{"formula": "ordered Cd0.2Hg0.8S0.2Se0.8(010) surface", "sg": "Imm2, no. 44", "case": "8.6 Å thick", "xc": "HSE12s", "electron affinity [eV]": 4.56}
{"formula": "CdBa2PoO6", "sg": "Fm-3m, no. 225", "case": "P substitutional on Po, sublattice concentration 1/4", "xc": "r²SCAN", "unit-cell edge length a [angstrom]": 8.441, "average nearest-neighbor distance at the 6-coordinate dopant site [angstrom]": 1.738, "change in average atomic volume [%]": -3.420}
{"formula": "CoZrGe(100) surface", "sg": "Pnma, no. 62", "case": "13.0 Å thick", "xc": "HSEsol", "theoretical VBM–CBM gap [eV]": 0.00}
{"formula": "PdTe2", "sg": "P-3m1, no. 164", "case": "Se substitutional on Te, sublattice concentration 1/36", "xc": "HISS", "DOS near E_F (about ±0.4 eV) [states/eV per atom]": 0.367}
{"formula": "GaIn4Hf2", "sg": "P4/mbm, no. 127", "case": "neutral Ga self-interstitial, supercell size: 28 atoms", "xc": "DFT-LDA", "DOS near E_F (about ±0.4 eV) [states/eV per atom]": 0.432}
{"formula": "ordered Mg1.5Zn0.5ScAu", "sg": "P-4m2, no. 115", "case": "Ga substitutional on Zn, sublattice concentration 1/4", "xc": "r2SCAN+rVV10", "DOS near E_F (about ±0.4 eV) [states/eV per atom]": 0.428}
{"formula": "Rh2ZnB", "sg": "Cmcm", "case": "(110) surface, 5.6 Å film", "xc": "PET-OMat-S (machine-learned potential)", "γ_surf [J m-2]": 1.83}
{"formula": "γ-GaSe", "sg": "R3m, no. 160", "case": "vanadium substitutional on Ga (site 2 of 2), 25% V doping", "xc": "PBEsol+SOC", "remark": "doubtful: the moment doesn't fit the electron count, so bands are partly filled on this k-mesh", "total spin moment m_s of the cell [μ_B]": 2.176, "highest spin moment of any atom [μ_B]": 2.059, "maximum magnitude of the site-projected orbital moment [μ_B]": 0.036}
{"formula": "PtRh3Ir3(10-11) surface", "sg": "R-3, no. 148", "case": "11.2 Å thick", "xc": "BEEF-vdW", "DOS near E_F (about ±0.2 eV) [states/eV per atom]": 1.353}
{"formula": "AlGa2P2As", "sg": "Pmm2, no. 25", "case": "neutral interstitial O, 24-atom supercell, elemental reference states", "xc": "rMS-RPBEl", "remark": "doubtful: it includes the strain energy of another functional's geometry", "formation enthalpy [eV]": -0.91}
{"formula": "InRh2Y3(110) surface", "sg": "P4/mmm, no. 123", "case": "9.5 Å thick", "xc": "DFT-LDA", "remark": "doubtful: it includes the strain energy of another functional's geometry", "γ_surf [J m-2]": 1.30}
{"formula": "GaPdMg(010) surface", "sg": "Pnma, no. 62", "case": "8.3 Å thick", "xc": "GGA-PBEsol", "remark": "doubtful", "DOS near E_F (about ±0.2 eV) [states/eV per atom]": 0.332}